bare Mo(110), trimethylamine adsorbed, 1.12 nm² cell | optB88-vdW//r2SCAN+rVV10 (remark: not checked against measurements) | molecular adsorption energy (negative if bound): -1.23 eV
bare Ru(0001), tetrakis(dimethylamido)titanium adsorbed on a full inhibitor layer of butanethiol (bound by BuSH → C4H9S* + ½ H2; 5.7 per nm²), less one molecule per cell,, 1.57 nm² cell | r2SCAN+rVV10 (remark: not checked against measurements) | molecular adsorption energy (negative if bound): -0.63 eV